Calculated properties

Crystal & Space group & Functional & ρ [g/cm³] & Energy relative to the most stable decomposition products [meV per atom] \\
\hline
Al8Be8CoN24Si7 & P1, No. 1 & PBE0 & 3.36 & 93 \\